Calculated properties

We ran GFN1-xTB (tight binding) on As6 Ga5 In1 (P3m1, #156) (-3% axial strain in the [0001] direction) and found that its frequency of the lowest Γ-point optical mode (negative values denote imaginary frequencies) is 17.68 1/cm.

When Cd1 S1 Se1 Zn1 (P3m1, #156) (-2.4% strain along [0001], no Poisson relaxation) is calculated with LDA, the frequency of the lowest Γ-point optical mode (negative values denote imaginary frequencies) is 39.20 1/cm.

When C1 N2 Nb2 Ta1 (P3m1, #156) is calculated with MACE-MPA-0 (machine-learned potential), the frequency of the lowest Γ-point optical mode (negative values denote imaginary frequencies) is 111.8 1/cm.

When Cd1 Hg2 Te5 Zn2 (Imm2, #44) is calculated with Stillinger-Weber (force field), the frequency of the lowest Γ-point optical mode (negative values denote imaginary frequencies) is 33.39 1/cm.

We ran PBE on NiSi2 (Fm-3m) (+1.2% uniaxial strain along [001]) and found that its frequency of the lowest Γ-point optical mode (negative values denote imaginary frequencies) is 297.1 1/cm.

We ran MACE-MPA-0 (machine-learned potential) on Sn6S5Se (P-3m1) and found that its frequency of the lowest Γ-point optical mode (negative values denote imaginary frequencies) is -30.73 1/cm.

When As1 B1 In2 P2 (Imm2, #44) is calculated with PET-OMAD-S (machine-learned potential), the frequency of the lowest Γ-point optical mode (negative values denote imaginary frequencies) is 70.30 1/cm.

When O6 Pb2 Ti1 Zr1 (I4/m, #87) is calculated with MACE-MPA-0 (machine-learned potential), the frequency of the lowest Γ-point optical mode (negative values denote imaginary frequencies) is -93.74 1/cm.

When Cu1 H3 K1 (I4/mcm, #140) (+2.4% axial strain in the [110] direction) is calculated with r2SCAN (remark: doubtful: the cells may differ in a second way, such as a distortion that only some of them made, so their differences needn't come from the stated change), the frequency of the lowest Γ-point optical mode (negative values denote imaginary frequencies) is 45.20 1/cm.

We ran SevenNet-l3i5 (machine-learned potential) on C1 O6 Si2 (C2, #5) and found that its frequency of the lowest Γ-point optical mode (negative values denote imaginary frequencies) is 122.4 1/cm.

We ran PET-MAD-S 1.6 (machine-learned potential) on ordered Sn0.4Ge0.2Si0.4 (R3m, #160) and found that its frequency of the lowest Γ-point optical mode (negative values denote imaginary frequencies) is 36.73 1/cm.

We ran PBEsol on Mo3 Nb1 (R-3m, #166) and found that its frequency of the lowest Γ-point optical mode (negative values denote imaginary frequencies) is 162.1 1/cm.

When Au1 Na1 (Fd-3m, #227) is calculated with PET-OMat-S (machine-learned potential), the frequency of the lowest Γ-point optical mode (negative values denote imaginary frequencies) is 48.73 1/cm.

We ran PBEsol on O6 Pb2 Sn1 Ti1 (R3m, #160) and found that its frequency of the lowest Γ-point optical mode (negative values denote imaginary frequencies) is -97.82 1/cm.

We ran rigid-ion Morse (force field) on Ba1 Ca2 O9 Ti3 (Cmmm, #65) and found that its frequency of the lowest Γ-point optical mode (negative values denote imaginary frequencies) is 77.02 1/cm.

When a freestanding sheet of Se4 Sn1 Zr1 (ε_biax = +2.4% in plane) is calculated with PET-OMat-S (machine-learned potential), the frequency of the lowest Γ-point optical mode (negative values denote imaginary frequencies) is 13.43 1/cm.

When ordered In0.5Ga0.5N (P-4m2, #115) (+1.8% [110]/[001] shear strain) is calculated with PET-OMat-S (machine-learned potential), the frequency of the lowest Γ-point optical mode (negative values denote imaginary frequencies) is 145.7 1/cm.

We ran PBE on B2 RuAl (Pm-3m) (-1.2% uniaxial strain along [001]) and found that its frequency of the lowest Γ-point optical mode (negative values denote imaginary frequencies) is 309.4 1/cm.

When a freestanding sheet of Se2 Ti1 is calculated with LDA, the frequency of the lowest Γ-point optical mode (negative values denote imaginary frequencies) is 139.2 1/cm.

We ran MACE-MPA-0 (machine-learned potential) on Hf1 O4 Si1 (P-4m2, #115) and found that its frequency of the lowest Γ-point optical mode (negative values denote imaginary frequencies) is 99.10 1/cm.

We ran PBE on Bi1 N2 P1 Sr6 (Fm-3m, #225) and found that its frequency of the lowest Γ-point optical mode (negative values denote imaginary frequencies) is -43.62 1/cm.

We ran MACE-MPA-0 (machine-learned potential) on Bi2 O2 Se1 (I4/mmm, #139) and found that its frequency of the lowest Γ-point optical mode (negative values denote imaginary frequencies) is 26.76 1/cm.

We ran SevenNet-l3i5+D3(BJ) (machine-learned potential) on B1 ZnO (+1% axial strain in the [110] direction) and found that its frequency of the lowest Γ-point optical mode (negative values denote imaginary frequencies) is 203.4 1/cm.

We ran PBE+D3(BJ) on I2 P1 Pb1 Y1 (P-6m2, #187) (at a pressure of 6 GPa) and found that its frequency of the lowest Γ-point optical mode (negative values denote imaginary frequencies) is -175.1 1/cm.

We ran MACE-MPA-0 (machine-learned potential) on C1 Nb2 (P-3m1, #164) (under biaxial strain of -0.5% in the (0001) plane) and found that its frequency of the lowest Γ-point optical mode (negative values denote imaginary frequencies) is 154.6 1/cm.

We ran PBEsol on ordered Sn0.5Si0.5O2 (F-43m, #216) and found that its frequency of the lowest Γ-point optical mode (negative values denote imaginary frequencies) is -123.9 1/cm.

When InAlSb2 (R3m) (at 1 GPa) is calculated with MACE-MPA-0 (machine-learned potential), the frequency of the lowest Γ-point optical mode (negative values denote imaginary frequencies) is 38.98 1/cm.

When Al1 Cu1 (P4/mmm, #123) is calculated with MACE-MPA-0 (machine-learned potential), the frequency of the lowest Γ-point optical mode (negative values denote imaginary frequencies) is 190.3 1/cm.

We ran PBE on Al1 As2 Ga2 P1 (Imm2, #44) (under biaxial strain of -1% in the (001) plane) and found that its frequency of the lowest Γ-point optical mode (negative values denote imaginary frequencies) is 78.20 1/cm.

When Ge2 Si1 (I-4m2, #119) (under biaxial strain of -2% in the (110) plane) is calculated with Tersoff (force field), the frequency of the lowest Γ-point optical mode (negative values denote imaginary frequencies) is 133.1 1/cm.

When B1 ScN (under biaxial strain of +1% in the (111) plane) is calculated with PET-MAD-S 1.6 (machine-learned potential), the frequency of the lowest Γ-point optical mode (negative values denote imaginary frequencies) is 346.9 1/cm.

We ran MACE-MPA-0 (machine-learned potential) on Hg1 S3 Se1 Zn3 (P3m1, #156) and found that its frequency of the lowest Γ-point optical mode (negative values denote imaginary frequencies) is 33.35 1/cm.